Simulation summary

| Formula | Space group | Case | Theory | Remark | Result | measured |
|---|---|---|---|---|---|---|
| HoCrO₄Cl | C2/m, #12 | (001) face | HSE06, as a correction to r2SCAN+rVV10 | 4f levels left out | ionisation energy by HSE06 8.26 eV; electron affinity by HSE06 5.87 eV | - |
| SrBi2O6 | P-31m | (0001) surface | HSE06, as a correction to r2SCAN+rVV10 | about 1.9 eV more on a face of like energy | ionisation energy by HSE06 6.57 eV; electron affinity by HSE06 3.77 eV | - |
| MgGa₂SiN₄ | I-42m, #121 | (110) face | HSE06, as a correction to r2SCAN+rVV10 | from the mean of two faces 0.9 eV apart | ionisation energy by HSE06 6.58 eV; electron affinity by HSE06 2.53 eV | - |
| HgCdO₂ (mercury cadmium oxide) | C2/m, #12 | (11-1) face | HSE06, as a correction to r2SCAN+rVV10 | - | ionisation energy by HSE06 5.95 eV; electron affinity by HSE06 at the most stable face 3.99 eV | - |
| cubic perovskite barium stannate | - | (100) face | HSE06, as a correction to r2SCAN+rVV10 | from the mean of two faces 2.0 eV apart | ionisation energy by HSE06 5.68 eV; electron affinity by HSE06 at the most stable face 3.03 eV | BaSnO3 (Pm-3m): ionisation energy = 7.01 eV, electron affinity = 3.91 eV |
| thortveitite-type cadmium pyroarsenate | - | (110) face | HSE06, as a correction to r2SCAN+rVV10 | about 0.5 eV more on a face of like energy | ionisation energy by HSE06 7.98 eV; electron affinity by HSE06 4.28 eV | - |
| SrNdAlO₄ (strontium neodymium aluminum oxide) | I4mm, #107 | (110) face | HSE06, as a correction to r2SCAN+rVV10 | 4f levels left out | ionisation energy by HSE06 6.89 eV; electron affinity by HSE06 at the most stable face 2.18 eV | - |
| CuAl2AsSe2 | I-4m2 | (001) surface | HSE06, as a correction to r2SCAN+rVV10 | - | ionisation energy by HSE06 5.36 eV; electron affinity by HSE06 at the most stable face 3.43 eV | - |
| lithium hexafluoroarsenate | R-3, #148 | (01-12) face | HSE06, as a correction to r2SCAN+rVV10 | - | ionisation energy by HSE06 12.19 eV; electron affinity by HSE06 at the most stable face 3.78 eV | - |
| ZnAlSbTe | R3m, #160 | (11-20) face | HSE06, as a correction to r2SCAN+rVV10 | - | ionisation energy by HSE06 5.30 eV; electron affinity by HSE06 at the most stable face 3.14 eV | - |
| Y₂CS | R-3m, #166 | (10-14) face, atoms: as cut | HSE06, as a correction to r2SCAN | - | ionisation energy by HSE06 3.71 eV; electron affinity by HSE06 3.26 eV | - |
| Bi₃SbO₇ | P-1, #2 | (100) face, against: water | HSE06, as a correction to r2SCAN+rVV10 | from the mean of two faces 1.4 eV apart | ionisation energy by HSE06 6.00 eV; electron affinity by HSE06 2.42 eV | - |
| Bi₂In₄S₉ (bismuth indium sulfide) | P2₁/m, #11 | (101) face | HSE06, as a correction to r2SCAN+rVV10 | - | ionisation energy by HSE06 5.64 eV; electron affinity by HSE06 at the most stable face 3.11 eV | - |
| ScAl₃N₄ (scandium aluminum nitride) | Amm2, #38 | (100) face | HSE06, as a correction to r2SCAN+rVV10 | - | ionisation energy by HSE06 5.79 eV; electron affinity by HSE06 1.67 eV | - |
| BiSb7Te12 | C2/m | (001) surface | HSE06, as a correction to r2SCAN+rVV10 | - | ionisation energy by HSE06 4.85 eV; electron affinity by HSE06 4.32 eV | - |
| Ca₂Ge₃O₈ | C2/m, #12 | (31-1) face | HSE06, as a correction to r2SCAN+rVV10 | - | ionisation energy by HSE06 7.94 eV; electron affinity by HSE06 2.82 eV | - |
| CaLaMgTaO₆ | Pc, #7 | (10-1) face, against: GaAs | HSE06, as a correction to r2SCAN+rVV10 | - | ionisation energy by HSE06 7.25 eV; electron affinity by HSE06 1.37 eV | - |
| Ag₂HgGeTe₃Se | Cm, #8 | (11-2) face | HSE06, as a correction to r2SCAN+rVV10 | - | ionisation energy by HSE06 5.26 eV; electron affinity by HSE06 4.65 eV | - |
| chalcopyrite ZnSiAs2 | I-42d | (110) surface, against: water | HSE06, as a correction to r2SCAN+rVV10 | - | ionisation energy by HSE06 5.39 eV; electron affinity by HSE06 3.64 eV | - |
| half-Heusler zirconium nickel tin | - | (111) face | HSE06, as a correction to r2SCAN+rVV10 | from the mean of two faces 1.1 eV apart; about 0.4 eV more on a face of like energy | ionisation energy by HSE06 4.05 eV; electron affinity by HSE06 at the most stable face 3.46 eV | - |
| GdBN2 | R-3c | (10-11) surface, against: InP | HSE06, as a correction to r2SCAN+rVV10 | - | ionisation energy by HSE06 5.76 eV; electron affinity by HSE06 2.47 eV | - |
| NiSO4 | Cmcm | (011) surface | HSE06, as a correction to r2SCAN+U+rVV10 | - | ionisation energy by HSE06 9.10 eV; electron affinity by HSE06 at the most stable face 4.03 eV | - |
| Zn₂BeO₃ (zinc beryllium oxide) | Cmc2₁, #36 | (100) face | HSE06, as a correction to r2SCAN+rVV10 | from the mean of two faces 0.3 eV apart; about 0.6 eV less on a face of like energy | ionisation energy by HSE06 7.62 eV; electron affinity by HSE06 at the most stable face 3.66 eV | - |
| Li₃AlGeO₅ | Pna2₁, #33 | (010) face | HSE06, as a correction to r2SCAN+rVV10 | - | ionisation energy by HSE06 7.59 eV; electron affinity by HSE06 1.50 eV | - |
| B3 beryllium telluride | - | (110) face | HSE06, as a correction to r2SCAN+rVV10 | - | ionisation energy by HSE06 5.66 eV; electron affinity by HSE06 at the most stable face 2.98 eV | - |
| Sm3TmO6 | Ia-3 | (110) surface | HSE06, as a correction to r2SCAN | from the mean of two faces 0.6 eV apart; 4f levels left out | ionisation energy by HSE06 5.68 eV; electron affinity by HSE06 0.61 eV | - |
| Cd3Te2S | Imm2 | (100) surface, against: TiO2 | HSE06, as a correction to r2SCAN+rVV10 | - | ionisation energy by HSE06 5.86 eV; electron affinity by HSE06 4.44 eV | - |
| Cu2In2SeS3 | C2 | (110) surface | HSE06, as a correction to r2SCAN+rVV10 | - | ionisation energy by HSE06 5.77 eV; electron affinity by HSE06 at the most stable face 4.65 eV | - |
| Tl2SnCl4F2 | I4/mmm | (101) surface | HSE06, as a correction to r2SCAN+rVV10 | - | ionisation energy by HSE06 8.21 eV; electron affinity by HSE06 at the most stable face 3.55 eV | - |
| Ag₂ZnSiS₄ | Pc, #7 | (010) face | HSE06, as a correction to r2SCAN+rVV10 | - | ionisation energy by HSE06 6.69 eV; electron affinity by HSE06 3.69 eV | - |
| Cu₂InAlSe₃S | P1, #1 | (100) face | HSE06, as a correction to r2SCAN+rVV10 | - | ionisation energy by HSE06 5.87 eV; electron affinity by HSE06 at the most stable face 4.24 eV | - |
| CaRhTeO₆ | P312, #149 | (0001) face | HSE06, as a correction to r2SCAN+rVV10 | - | ionisation energy by HSE06 5.31 eV; electron affinity by HSE06 at the most stable face 3.65 eV | - |